Relaxed structures from a DFT study of these cases:
- an O vacancy with added H near the interface of amorphous La2O3 on amorphous SiO2
- an O vacancy near the interface of amorphous La2O3 on amorphous SiO2

They can include metastable forms and reference structures, such as a clean host or a free molecule. Learned potentials proposed many of the starting structures, and made any amorphous part.

A periodic cell (HLa36O123Si35, charge -1), relaxed in r2SCAN:
195
Lattice="11 0 0 0 11 0 0 0 26.0342" pbc="T T T"
La 4.888 10.448 0.039
Si 1.304 3.88 0.06
O 5.608 8.074 0.234
O 0.881 8.206 0.302
La 1.284 0.838 0.46
O 7.368 10.787 0.536
O 9.92 0.415 0.828
La 8.681 2.956 0.825
O 2.689 3.349 0.797
O 0.079 3.248 0.915
La 10.287 6.452 0.933
O 2.99 10.405 1.044
La 2.785 7.073 1.324
O 6.01 3.286 1.577
O 8.778 4.94 2.209
O 5.361 10.58 2.42
La 7.216 9.015 2.488
O 0.893 6.109 2.569
O 9.501 8.319 2.599
La 6.473 5.321 2.839
O 4.13 5.811 2.771
O 1.199 0.796 2.864
O 8.529 2.001 2.897
La 2.769 3.899 3.261
La 10.012 10.975 3.31
O 2.689 8.287 3.371
La 3.131 10.594 3.414
La 6.246 1.598 3.503
O 3.816 2.022 4.004
O 6.395 7.484 4
La 9.645 3.892 4.233
La 0.205 7.53 4.267
O 7.871 10.25 4.388
O 6.889 3.994 4.56
O 1.036 3.704 4.821
La 4.044 7.192 4.899
O 0.29 9.799 4.998
O 10.163 1.624 5.051
O 3.699 4.91 5.316
O 9.828 5.857 5.5
La 1.369 1.477 5.587
O 6.219 1.44 5.817
O 3.032 10.626 5.974
O 1.85 7.292 6.125
La 7.517 8.409 6.071
La 8.417 0.987 6.419
La 5.34 3.63 6.397
La 1.706 4.981 6.773
O 5.337 8.135 6.789
La 1.365 9.395 7.123
O 7.424 10.246 7.509
La 4.947 10.567 7.539
O 1.654 2.57 7.6
O 8.829 3.02 7.615
La 8.95 5.578 7.793
O 8.988 7.905 7.839
O 10.608 0.127 7.964
O 6.523 5.031 7.97
O 3.644 4.762 8.151
O 5.207 1.947 8.415
O 0.099 5.048 8.491
O 3.094 9.601 8.633
La 10.7 2.454 9.047
La 4.833 6.657 8.953
La 9.146 9.777 9.27
La 3.258 2.749 9.389
La 7.157 3.035 9.352
H 5.901 9.142 9.545
O 8.815 1.408 10.133
O 8.672 4.751 10.181
O 2.843 6.62 10.449
La 0.753 5.824 10.591
O 0.018 8.637 10.611
O 1.157 3.49 10.652
O 2.547 1.023 10.933
La 2.357 9.625 10.856
O 5.989 6.616 11.056
O 4.084 3.797 11.476
O 8.407 9.911 11.569
O 6.619 2.812 11.663
La 6.202 8.891 11.918
O 3.99 8.612 12.009
La 7.871 5.374 12.188
La 8.428 1.204 12.355
Si 5.311 3.362 12.461
La 2.036 2.495 12.566
La 4.018 6.322 12.584
O 10.448 6.264 12.753
La 10.107 8.792 12.799
O 10.941 1.558 13.013
O 1.748 5.08 13.12
O 1.333 9.683 13.117
O 5.758 4.686 13.258
O 4.648 2.186 13.397
O 8.8 3.459 13.365
O 8.044 7.615 13.421
Si 4.978 0.521 13.481
Si 0.454 5.67 13.886
O 3.436 0.13 14.077
O 5.589 7.637 14.055
O 9.56 10.751 14.16
Si 2.111 10.254 14.396
Si 10.658 0.881 14.471
Si 7.037 7.737 14.704
O 6.094 0.512 14.767
Si 9.437 3.556 14.83
O 10.7 4.6 14.851
O 0.915 6.942 14.865
O 1.058 0.309 15.133
O 2.539 8.978 15.331
O 9.993 2.113 15.364
O 3.437 6.367 15.393
O 7.278 9.188 15.421
Si 2.206 7.449 15.702
O 8.251 4.102 15.822
O 7.449 6.625 15.826
Si 6.656 10.575 15.948
O 5.62 4.803 16.227
Si 7.21 5.166 16.451
Si 4.19 5.461 16.561
O 7.798 0.359 16.8
O 5.399 10.265 16.933
O 3.086 4.335 16.966
O 2.039 7.431 17.323
O 0.938 2.912 17.76
O 4.423 6.476 17.811
Si 8.263 1.159 18.105
O 7.538 5.183 18.057
O 9.872 1.348 18.178
O 7.537 2.6 18.235
Si 2.367 3.541 18.173
Si 3.277 7.479 18.382
Si 5.153 9.905 18.471
O 3.385 2.363 18.603
O 3.871 8.948 18.589
Si 10.729 2.577 18.792
Si 8.102 3.951 18.935
O 9.728 3.85 18.962
O 6.503 9.191 19.067
O 4.826 0.25 19.318
O 1.976 4.51 19.423
O 7.846 0.393 19.46
Si 3.732 1.327 19.79
O 2.797 6.948 19.807
Si 7.576 9.929 20.035
O 9.018 9.206 20.235
O 2.396 0.547 20.267
O 0.346 2.196 20.252
O 7.574 4.057 20.459
Si 2.505 5.547 20.535
O 4.34 2.216 21.006
Si 1.073 1.01 21.094
O 3.865 4.888 21.11
O 0.298 8.206 21.182
O 0.011 10.804 21.182
Si 10.225 9.406 21.32
O 6.803 10.097 21.436
O 1.475 5.936 21.736
Si 4.354 3.568 21.888
Si 7.411 3.804 22.034
Si 1.309 7.49 22.23
O 2.826 8.122 22.214
O 5.836 3.838 22.44
O 1.611 1.527 22.53
O 7.987 2.353 22.504
O 9.505 9.375 22.758
O 8.114 4.988 22.855
Si 6.273 10.088 22.923
O 4.711 9.715 23.113
O 3.419 3.371 23.195
Si 3.834 8.378 23.433
O 6.35 0.553 23.6
O 4.897 7.212 23.75
O 0.78 7.767 23.728
Si 2.414 2.192 23.775
O 7.136 9.034 23.792
Si 7.546 1.637 23.902
Si 8.719 8.686 23.963
O 8.938 7.109 24.05
Si 8.261 5.652 24.32
O 8.793 0.818 24.551
O 1.291 2.955 24.683
O 0.93 10.342 24.701
O 3.353 1.341 24.777
O 2.994 8.643 24.805
Si 1.289 8.825 24.919
O 6.987 2.686 24.961
O 6.802 5.927 25.017
Si 5.449 6.816 25.256
O 9.162 4.877 25.359
O 9.183 9.288 25.386
La 4.838 3.499 25.706
O 1.286 5.455 25.909
O 4.408 5.764 25.882
Si 8.815 10.811 25.874

A periodic cell (HLa36O123Si35, charge +3), relaxed in r2SCAN:
195
Lattice="11 0 0 0 11 0 0 0 26.0342" pbc="T T T"
La 4.966 10.495 -0.001
La 1.38 0.872 0.347
O 4.707 5.819 0.266
O 0.938 8.21 0.336
O 5.813 8.164 0.306
O 7.461 10.866 0.623
La 8.785 3.006 0.747
O 2.787 3.37 0.687
O 10.019 0.467 0.81
La 10.324 6.463 0.829
O 0.201 3.366 0.919
O 3.056 10.448 1.031
La 2.799 7.133 1.359
O 6.015 3.274 1.501
O 8.747 4.965 2.187
O 0.939 6.127 2.529
O 9.525 8.236 2.505
La 7.312 9.032 2.479
O 5.395 10.667 2.458
La 6.326 5.371 2.626
O 1.371 1.035 2.882
O 8.586 2.045 2.887
La 2.367 3.974 3.05
La 10.164 0.132 3.25
O 3.988 5.668 3.175
La 6.395 1.653 3.294
O 2.717 8.352 3.347
La 3.137 10.594 3.363
O 6.344 7.532 4.003
La 0.105 7.533 4.198
La 9.422 4.047 4.291
O 6.846 4.009 4.388
O 8.075 10.188 4.444
O 3.582 2.647 4.562
O 0.916 4.106 4.91
O 0.333 9.809 4.874
O 10.293 1.782 4.958
La 4.063 7.294 4.983
La 1.497 1.824 5.579
O 9.425 6.159 5.556
O 6.286 1.357 5.669
O 3.056 10.781 5.901
La 5.284 3.575 6.076
O 1.708 7.458 6.122
La 7.557 8.385 6.058
La 8.646 0.926 6.322
O 3.987 5.506 6.476
La 1.639 5.233 6.934
O 5.329 8.257 6.918
La 1.34 9.595 6.927
La 5.122 10.928 7.133
O 8.837 3.033 7.487
O 7.425 10.419 7.623
O 1.612 2.809 7.692
O 10.605 0.105 7.751
La 8.846 5.604 7.873
O 6.398 4.832 8.059
O 8.654 7.887 8.068
H 3.89 8.886 8.089
O 5.024 2.05 8.171
O 0.011 5.274 8.625
La 4.912 6.425 8.698
O 3.37 9.493 8.653
La 10.629 2.708 9.128
O 2.946 5.28 9.09
La 7.123 2.791 9.18
La 9.276 9.839 9.245
La 3.194 2.827 9.435
O 8.931 1.287 10.072
O 8.615 4.4 10.11
La 1.199 5.944 10.576
O 0.21 8.818 10.607
O 1.119 3.588 10.744
O 2.461 1.101 10.859
O 6.114 6.659 10.992
La 2.432 9.722 10.973
O 3.13 7.406 11.284
O 6.5 2.409 11.482
O 8.379 9.775 11.485
O 4.082 3.748 11.557
La 6.356 8.726 11.859
La 8.022 5.273 12.079
La 8.501 1.137 12.286
O 4.757 10.449 12.295
Si 5.363 3.138 12.372
La 1.954 2.529 12.613
O 10.571 6.235 12.648
La 4.176 6.065 12.805
La 10.195 8.735 12.771
O 10.986 1.414 13.04
O 5.98 4.429 13.12
O 1.856 5.043 13.141
O 1.443 9.659 13.154
O 4.642 1.994 13.324
O 8.812 3.348 13.257
O 8.085 7.57 13.348
Si 4.72 0.378 13.609
Si 0.502 5.614 13.838
O 5.64 7.665 13.931
O 9.493 10.657 14.067
O 3.313 0.161 14.394
O 6.09 0.152 14.491
Si 10.587 0.764 14.493
Si 2.024 10.177 14.562
Si 9.416 3.472 14.75
O 10.707 4.484 14.695
Si 7.095 7.679 14.656
O 0.91 6.848 14.87
O 0.878 0.111 15.265
O 9.921 2.026 15.306
O 3.469 6.314 15.385
O 2.51 8.875 15.395
O 7.36 9.075 15.438
O 8.229 4.029 15.709
O 7.421 6.508 15.706
Si 2.19 7.336 15.746
Si 6.678 10.467 15.873
O 5.597 4.729 16.148
Si 7.193 5.069 16.392
O 7.753 0.41 16.629
Si 4.19 5.384 16.586
O 3.067 4.278 16.937
O 5.428 10.206 16.86
O 2.041 7.281 17.352
O 0.927 2.887 17.713
O 4.446 6.396 17.821
Si 8.246 1.116 18.004
O 7.531 5.109 17.98
O 9.854 1.317 18.065
O 7.509 2.545 18.204
Si 2.345 3.508 18.17
Si 3.3 7.411 18.393
Si 5.163 9.852 18.418
O 3.873 8.897 18.487
O 3.377 2.347 18.605
Si 10.712 2.523 18.73
O 9.708 3.791 18.921
Si 8.088 3.895 18.903
O 6.487 9.117 19.046
O 4.832 0.213 19.229
O 7.86 0.272 19.314
O 1.961 4.507 19.396
Si 3.756 1.284 19.758
O 2.845 6.929 19.839
Si 7.585 9.856 19.997
O 0.346 2.128 20.177
O 2.429 0.502 20.251
O 9.022 9.139 20.266
O 7.561 4.038 20.427
Si 2.523 5.51 20.527
Si 1.085 0.967 21.037
O 4.399 2.152 20.982
O 3.897 4.827 21.046
O 0.032 10.759 21.14
O 0.357 8.171 21.216
Si 10.262 9.359 21.314
O 6.811 10.101 21.399
Si 4.396 3.522 21.831
O 1.523 5.891 21.758
Si 7.43 3.804 22.006
Si 1.365 7.444 22.257
O 2.905 8.032 22.292
O 5.857 3.812 22.446
O 1.608 1.519 22.477
O 8.021 2.361 22.495
O 8.115 5.012 22.826
O 9.589 9.363 22.78
Si 6.335 10.037 22.903
O 3.454 3.356 23.151
O 4.794 9.623 23.19
Si 3.893 8.304 23.517
O 6.424 0.496 23.619
Si 2.434 2.183 23.694
O 0.84 7.737 23.764
O 7.206 8.97 23.752
Si 7.592 1.624 23.879
O 4.895 7.111 23.955
Si 8.791 8.681 23.973
O 9.037 7.104 24.125
Si 8.333 5.645 24.289
O 8.851 0.852 24.569
O 1.318 2.961 24.625
O 3.361 1.329 24.719
O 0.974 10.323 24.717
O 3.046 8.634 24.88
Si 1.342 8.807 24.929
O 7.024 2.666 24.954
O 6.909 5.915 25.076
O 9.258 4.83 25.288
Si 5.606 6.848 25.414
O 9.204 9.316 25.406
La 4.907 3.56 25.542
O 1.434 5.502 25.858
Si 8.882 10.848 25.884
Si 1.394 3.921 25.992

A periodic cell (HLa36O123Si35, charge +3), relaxed in r2SCAN:
195
Lattice="11 0 0 0 11 0 0 0 26.0342" pbc="T T T"
Si 1.423 3.824 0.046
O 4.616 5.761 0.098
O 0.93 8.12 0.321
O 5.736 8.104 0.289
La 1.353 0.783 0.444
O 7.42 10.84 0.57
O 9.97 0.446 0.838
La 8.734 2.927 0.758
O 2.774 3.248 0.81
La 10.459 6.245 0.794
O 0.143 3.378 0.944
O 3.054 10.353 1.081
La 2.878 7.133 1.341
O 6.073 3.257 1.544
O 8.817 4.966 2.181
La 7.275 9.037 2.442
O 5.419 10.612 2.444
O 1.012 6.096 2.559
La 6.467 5.331 2.702
O 9.573 8.557 2.772
O 1.304 0.849 2.936
O 8.58 2.029 2.915
O 4.143 5.793 2.942
La 2.693 3.951 3.207
La 10.076 0.011 3.314
La 6.329 1.6 3.375
O 2.73 8.32 3.41
La 3.2 10.595 3.416
O 6.465 7.51 4.001
O 3.865 2.246 4.241
La 9.652 3.913 4.189
La 0.287 7.635 4.157
O 6.815 4.006 4.528
O 7.912 10.325 4.462
O 0.986 3.732 4.757
La 4.098 7.161 4.94
O 10.188 1.675 5.115
O 0.395 9.865 5.059
La 1.416 1.56 5.573
O 3.544 5.006 5.607
O 10.037 5.803 5.658
O 6.186 1.312 5.802
La 7.574 8.481 6.012
O 3.1 10.672 6.041
La 5.177 3.43 6.107
O 1.859 7.411 6.108
La 8.4 1.006 6.355
La 1.391 5.168 6.671
O 5.485 8.01 6.896
La 1.461 9.436 7.089
La 4.993 10.687 7.431
O 1.726 2.813 7.578
O 8.679 3.104 7.584
O 7.447 10.312 7.672
La 8.89 5.627 7.791
O 9.034 7.947 7.819
O 10.811 0.222 7.975
O 5.536 4.648 8.326
O 5.023 1.806 8.403
O 10.883 5.102 8.603
O 3.428 9.308 8.787
La 10.707 2.547 8.94
O 2.723 5.539 8.852
La 4.638 6.812 8.917
La 3.356 3.212 9.232
La 9.338 9.847 9.175
La 7 2.94 9.254
O 8.951 1.4 10.078
O 8.277 4.793 10.065
La 1.07 5.946 10.465
O 1.226 3.502 10.619
O 0.249 8.683 10.558
O 2.868 1.156 10.829
La 2.427 9.566 10.853
H 3.776 0.899 11.067
O 5.967 6.917 11.087
O 3.06 7.31 11.15
O 8.481 9.812 11.446
O 6.531 2.48 11.59
O 4.118 3.848 11.554
La 6.425 8.914 11.96
La 7.994 5.397 12.134
La 8.573 1.224 12.25
O 4.788 10.623 12.26
Si 5.371 3.236 12.418
La 2 2.685 12.569
O 10.534 6.26 12.655
La 4.189 6.174 12.806
La 10.228 8.765 12.762
O 0.107 1.458 13.02
O 1.837 5.093 13.081
O 1.492 9.656 13.12
O 8.884 3.44 13.219
O 5.959 4.54 13.167
O 4.613 2.104 13.368
O 8.1 7.672 13.397
Si 4.729 0.479 13.629
Si 0.502 5.659 13.822
O 5.645 7.757 13.976
O 9.544 10.715 14.003
O 3.333 0.19 14.393
O 6.099 0.204 14.493
Si 10.649 0.801 14.456
Si 2.057 10.185 14.533
Si 9.457 3.521 14.729
O 10.758 4.521 14.71
Si 7.099 7.745 14.703
O 0.939 6.891 14.839
O 0.9 0.1 15.245
O 9.956 2.06 15.254
O 3.48 6.306 15.378
O 2.557 8.885 15.369
O 7.368 9.136 15.487
O 8.258 4.069 15.681
O 7.427 6.543 15.713
Si 2.217 7.353 15.738
Si 6.673 10.531 15.895
O 5.626 4.735 16.151
Si 7.218 5.094 16.391
O 7.757 0.47 16.635
Si 4.208 5.375 16.581
O 3.092 4.259 16.928
O 5.411 10.28 16.865
O 2.059 7.291 17.341
O 0.939 2.882 17.724
O 4.459 6.391 17.81
Si 8.251 1.149 18.024
O 7.571 5.136 17.974
O 9.86 1.337 18.084
O 7.522 2.581 18.211
Si 2.362 3.501 18.169
Si 3.318 7.407 18.39
Si 5.163 9.87 18.415
O 3.89 8.894 18.465
O 3.386 2.34 18.618
Si 10.727 2.535 18.755
O 9.729 3.809 18.938
Si 8.108 3.924 18.915
O 6.503 9.135 19.004
O 4.822 0.204 19.262
O 7.846 0.297 19.323
O 1.978 4.518 19.376
Si 3.744 1.277 19.781
O 2.878 6.917 19.836
Si 7.586 9.864 19.983
O 0.356 2.142 20.204
O 9.027 9.158 20.241
O 2.411 0.495 20.258
O 7.566 4.061 20.43
Si 2.522 5.505 20.53
O 4.377 2.136 21.01
Si 1.079 0.967 21.066
O 3.857 4.798 21.102
O 0.354 8.187 21.193
O 0.008 10.775 21.162
Si 10.25 9.365 21.311
O 6.801 10.059 21.383
O 1.497 5.899 21.73
Si 4.379 3.495 21.877
Si 7.423 3.808 22.009
Si 1.352 7.45 22.236
O 2.888 8.045 22.263
O 5.852 3.804 22.441
O 1.617 1.485 22.511
O 8.022 2.366 22.492
O 8.105 5.017 22.823
O 9.57 9.332 22.772
Si 6.335 10.018 22.893
O 3.47 3.288 23.215
O 4.783 9.632 23.175
Si 3.888 8.301 23.483
O 6.437 0.482 23.586
O 0.827 7.718 23.745
O 7.198 8.949 23.75
Si 2.448 2.106 23.753
Si 7.589 1.616 23.87
O 4.92 7.122 23.874
Si 8.784 8.653 23.978
O 9.042 7.079 24.144
Si 8.324 5.625 24.297
O 8.852 0.854 24.57
O 1.346 2.862 24.712
O 3.378 1.238 24.763
O 0.961 10.283 24.763
O 7 2.643 24.947
O 3.039 8.603 24.854
Si 1.331 8.761 24.934
O 6.904 5.905 25.077
O 9.237 4.771 25.277
Si 5.57 6.808 25.352
O 9.196 9.303 25.403
La 4.896 3.502 25.617
O 1.503 5.401 25.87
Si 8.863 10.831 25.875
La 4.926 10.456 26.006

A periodic cell (HLa36O123Si35, charge +3), relaxed in r2SCAN:
195
Lattice="11 0 0 0 11 0 0 0 26.0342" pbc="T T T"
La 4.902 10.482 0.008
O 4.715 5.795 0.281
O 5.849 8.142 0.297
La 1.314 0.86 0.354
O 0.937 8.17 0.387
O 2.762 3.433 0.642
O 7.413 10.854 0.596
La 8.716 2.952 0.732
O 9.977 0.426 0.828
La 10.262 6.449 0.819
O 0.164 3.28 0.911
O 3.015 10.524 1.063
La 2.725 6.915 1.385
O 6.009 3.212 1.508
O 8.706 4.995 2.122
La 7.246 9.008 2.408
O 0.799 6.058 2.541
O 5.364 10.588 2.465
O 9.523 8.43 2.645
La 6.355 5.28 2.7
O 1.379 1.107 2.946
O 8.582 2.044 2.853
La 2.554 3.636 3.045
O 3.979 5.569 3.189
La 10.064 0.085 3.283
O 2.631 8.272 3.319
La 6.333 1.566 3.383
La 3.099 10.58 3.392
O 6.353 7.492 3.953
La 9.647 3.985 4.108
O 3.991 2.371 4.236
La 0.211 7.629 4.162
O 7.949 10.344 4.395
O 6.948 4.011 4.511
O 1.105 3.791 4.849
La 4.027 7.217 4.91
O 0.42 9.945 4.916
O 10.153 1.753 5.048
O 10.007 5.799 5.585
La 1.331 1.594 5.656
O 6.212 1.338 5.801
O 3.057 10.759 5.933
La 7.474 8.541 5.983
La 5.278 3.529 6.1
O 1.76 7.439 6.095
La 8.435 1.018 6.383
O 3.844 5.421 6.468
La 1.414 5.178 6.761
O 5.321 8.238 6.765
La 1.415 9.493 7.055
La 4.925 10.819 7.354
O 8.709 3.036 7.647
O 7.367 10.322 7.636
O 1.603 2.795 7.661
La 8.767 5.57 7.676
O 8.89 7.916 7.741
O 10.64 0.227 7.882
O 6.293 4.966 7.988
O 4.992 2.124 8.276
O 10.838 5.068 8.531
La 4.673 6.614 8.471
O 3.203 9.655 8.626
La 10.592 2.495 9.061
O 2.713 5.539 9.185
La 9.244 9.775 9.152
La 7.012 3.008 9.297
La 3.144 2.998 9.409
O 8.745 1.367 10.114
O 8.404 4.836 10.147
H 6.981 6.087 10.118
La 0.786 5.854 10.414
O 0.22 8.656 10.473
O 6.313 6.656 10.557
O 1.002 3.562 10.705
La 2.417 9.813 10.787
O 2.571 1.199 10.859
O 3.959 8.055 11.41
O 8.395 9.713 11.385
O 6.562 2.799 11.64
O 4.04 3.901 11.571
La 6.243 8.749 11.803
La 8.269 1.034 12.28
La 8.058 5.207 12.299
O 5.726 10.989 12.348
Si 5.303 3.382 12.463
La 1.923 2.56 12.578
O 10.483 6.228 12.707
La 10.153 8.726 12.681
La 4.006 6.226 12.805
O 10.956 1.417 12.884
O 1.435 9.51 13.018
O 1.813 5.133 13.077
O 5.815 4.719 13.225
O 8.827 3.254 13.3
O 8.023 7.572 13.318
O 4.632 2.208 13.421
Si 4.972 0.61 13.628
Si 0.483 5.641 13.856
O 5.585 7.677 13.888
O 3.503 10.949 13.901
O 9.582 10.621 14.034
Si 2.14 10.13 14.32
Si 10.669 0.766 14.351
Si 7.036 7.717 14.621
O 10.748 4.455 14.688
O 6.046 0.503 14.844
Si 9.468 3.421 14.771
O 0.921 6.859 14.892
O 1.101 0.216 14.983
O 10.035 1.982 15.28
O 2.577 8.888 15.276
O 7.251 9.172 15.307
O 3.472 6.318 15.399
O 8.277 4.075 15.684
O 7.388 6.562 15.7
Si 2.215 7.382 15.735
Si 6.651 10.51 15.985
O 5.626 4.742 16.197
Si 7.224 5.104 16.389
Si 4.207 5.395 16.604
O 7.807 0.281 16.803
O 5.407 10.135 16.937
O 3.085 4.288 16.963
O 2.068 7.398 17.338
O 0.959 2.86 17.735
O 4.435 6.42 17.833
O 7.594 5.117 17.971
Si 8.289 1.093 18.112
O 9.895 1.295 18.127
O 7.559 2.538 18.203
Si 2.376 3.488 18.187
Si 3.295 7.43 18.425
Si 5.187 9.837 18.506
O 3.418 2.328 18.6
O 3.902 8.889 18.637
Si 10.75 2.515 18.768
O 9.748 3.788 18.936
Si 8.127 3.895 18.901
O 6.551 9.138 19.077
O 4.875 0.217 19.292
O 1.977 4.459 19.429
O 7.901 0.327 19.471
Si 3.774 1.282 19.779
O 2.779 6.902 19.832
Si 7.618 9.868 20.064
O 0.371 2.127 20.22
O 2.442 0.494 20.25
O 9.048 9.138 20.309
O 7.578 4.028 20.419
Si 2.507 5.49 20.551
O 4.381 2.167 21.004
Si 1.11 0.953 21.062
O 3.896 4.846 21.081
O 0.058 10.746 21.182
O 0.362 8.153 21.264
Si 10.281 9.351 21.363
O 6.798 10.048 21.444
O 1.508 5.861 21.785
Si 4.395 3.534 21.855
Si 7.438 3.78 21.997
Si 1.361 7.411 22.3
O 2.902 7.994 22.326
O 5.867 3.812 22.441
O 1.648 1.492 22.496
O 8.01 2.325 22.477
O 8.137 4.979 22.817
O 9.594 9.351 22.825
Si 6.322 10.002 22.944
O 3.462 3.358 23.183
O 4.779 9.596 23.236
O 6.409 0.471 23.632
Si 3.885 8.269 23.555
Si 2.441 2.179 23.719
O 0.843 7.699 23.811
O 7.2 8.935 23.78
Si 7.587 1.593 23.867
O 4.888 7.075 23.975
Si 8.784 8.649 23.997
O 9.033 7.071 24.136
Si 8.334 5.605 24.286
O 8.84 0.814 24.566
O 1.289 2.938 24.618
O 3.357 1.328 24.752
O 0.962 10.279 24.752
O 7.024 2.653 24.925
O 3.046 8.604 24.924
Si 1.342 8.767 24.982
O 6.903 5.869 25.063
O 9.259 4.79 25.283
Si 5.616 6.819 25.429
O 9.178 9.272 25.444
La 4.924 3.541 25.555
O 1.3 5.481 25.84
Si 8.848 10.816 25.891
Si 1.324 3.899 25.986

A periodic cell (HLa36O123Si35, charge +3), relaxed in r2SCAN:
195
Lattice="11 0 0 0 11 0 0 0 26.0342" pbc="T T T"
La 4.945 10.49 0.002
O 4.73 5.798 0.258
O 5.829 8.156 0.283
La 1.365 0.878 0.354
O 0.945 8.199 0.352
O 7.453 10.88 0.608
La 8.779 2.99 0.736
O 2.784 3.385 0.67
O 10.014 0.457 0.812
La 10.319 6.454 0.846
O 0.201 3.358 0.917
O 3.043 10.485 1.04
La 2.793 7.061 1.346
O 6.013 3.207 1.496
O 8.728 4.966 2.162
La 7.32 9 2.401
O 5.39 10.613 2.439
O 0.92 6.094 2.533
O 9.558 8.288 2.539
La 6.322 5.301 2.64
O 1.379 1.075 2.9
O 8.611 2.051 2.87
La 2.36 3.889 3.048
O 3.972 5.63 3.149
La 10.155 0.118 3.272
La 6.431 1.568 3.306
O 2.696 8.332 3.317
La 3.135 10.592 3.375
O 6.38 7.488 3.906
La 0.191 7.597 4.188
La 9.46 4.049 4.252
O 6.854 3.944 4.413
O 8.053 10.262 4.37
O 3.566 2.575 4.543
O 0.913 4.028 4.9
La 4.097 7.279 4.905
O 0.398 9.867 4.904
O 10.236 1.762 5.01
O 9.485 6.14 5.52
La 1.461 1.733 5.582
O 6.232 1.307 5.682
O 3.111 10.722 5.905
La 7.644 8.396 5.954
La 5.247 3.467 6.068
O 1.767 7.447 6.104
La 8.513 0.97 6.314
O 3.983 5.486 6.423
O 5.469 8.209 6.747
La 1.629 5.219 6.868
La 1.468 9.555 7.034
La 5.023 10.744 7.314
O 1.723 2.819 7.65
O 8.832 3.026 7.573
O 7.451 10.367 7.601
La 8.839 5.604 7.82
O 10.706 0.221 7.855
O 6.378 4.859 8.009
O 8.748 7.893 7.992
O 5.072 2.04 8.245
La 4.9 6.525 8.461
O 10.985 5.196 8.559
O 3.273 9.688 8.701
La 10.711 2.544 9.01
O 2.906 5.399 9.092
La 7.118 2.886 9.227
La 9.277 9.852 9.196
La 3.256 2.937 9.418
O 8.941 1.35 10.088
O 8.46 4.652 10.175
La 1.07 5.898 10.489
O 0.166 8.883 10.566
O 1.071 3.621 10.733
O 2.441 1.246 10.832
La 2.374 9.938 10.83
H 3.806 7.401 10.877
O 5.598 6.946 10.951
O 2.961 7.478 11.365
O 8.378 9.798 11.45
O 6.519 2.421 11.54
O 4.099 3.781 11.61
La 6.328 8.828 11.917
La 8.119 5.276 12.21
La 8.524 1.137 12.272
O 4.741 10.536 12.283
Si 5.38 3.155 12.413
La 1.926 2.592 12.608
O 10.568 6.234 12.684
La 10.22 8.767 12.721
La 4.194 6.018 12.916
O 0.008 1.395 13.05
O 6 4.465 13.147
O 1.454 9.67 13.123
O 1.872 5.069 13.17
O 8.869 3.344 13.281
O 8.088 7.606 13.339
O 4.655 2.043 13.393
Si 4.709 0.418 13.63
Si 0.516 5.63 13.87
O 5.652 7.637 13.961
O 9.489 10.654 14.061
O 3.302 0.182 14.401
O 6.082 0.13 14.493
Si 10.599 0.741 14.497
Si 2.03 10.169 14.536
O 10.736 4.482 14.725
Si 7.118 7.681 14.665
Si 9.456 3.456 14.784
O 0.919 6.855 14.904
O 0.873 0.066 15.271
O 9.956 2.009 15.325
O 3.48 6.313 15.418
O 2.545 8.87 15.364
O 7.359 9.069 15.461
O 8.248 4.01 15.719
O 7.48 6.488 15.68
Si 2.204 7.351 15.764
Si 6.674 10.465 15.885
O 5.618 4.754 16.16
Si 7.222 5.068 16.398
O 7.749 0.414 16.634
Si 4.208 5.39 16.623
O 5.423 10.208 16.87
O 3.089 4.279 16.963
O 2.057 7.311 17.368
O 0.936 2.89 17.716
O 4.457 6.406 17.851
Si 8.251 1.117 18.009
O 7.557 5.114 17.983
O 9.86 1.316 18.064
O 7.518 2.549 18.204
Si 2.352 3.506 18.188
Si 3.308 7.423 18.42
Si 5.174 9.858 18.431
O 3.885 8.906 18.518
O 3.381 2.343 18.618
Si 10.723 2.517 18.733
O 9.72 3.785 18.93
Si 8.101 3.894 18.91
O 6.504 9.121 19.042
O 4.851 0.221 19.241
O 7.87 0.276 19.321
O 1.962 4.506 19.409
Si 3.767 1.282 19.772
O 2.838 6.93 19.855
Si 7.594 9.858 20.004
O 0.36 2.116 20.174
O 2.444 0.491 20.259
O 9.028 9.14 20.276
O 7.563 4.038 20.427
Si 2.523 5.508 20.544
Si 1.097 0.957 21.041
O 4.405 2.154 20.993
O 3.902 4.829 21.052
O 0.044 10.75 21.143
O 0.355 8.16 21.23
Si 10.267 9.356 21.326
O 6.807 10.098 21.398
Si 4.402 3.525 21.84
O 1.524 5.884 21.774
Si 7.438 3.796 22.007
Si 1.364 7.438 22.274
O 2.902 8.029 22.302
O 5.865 3.815 22.448
O 1.616 1.515 22.477
O 8.021 2.344 22.478
O 8.139 4.995 22.821
O 9.595 9.372 22.792
Si 6.336 10.029 22.905
O 3.456 3.358 23.156
O 4.795 9.615 23.193
Si 3.894 8.297 23.525
O 6.429 0.487 23.619
Si 2.435 2.183 23.697
O 7.209 8.954 23.74
O 0.842 7.733 23.78
Si 7.601 1.614 23.869
O 4.891 7.097 23.952
Si 8.793 8.674 23.974
O 9.049 7.098 24.11
Si 8.352 5.637 24.282
O 8.861 0.841 24.558
O 1.31 2.959 24.617
O 3.36 1.33 24.721
O 0.971 10.316 24.731
O 7.041 2.668 24.934
O 3.051 8.632 24.891
Si 1.345 8.801 24.948
O 6.923 5.908 25.056
O 9.275 4.827 25.286
Si 5.618 6.833 25.404
O 9.187 9.304 25.416
La 4.917 3.532 25.547
O 1.411 5.503 25.842
Si 8.88 10.845 25.881
Si 1.384 3.921 25.982
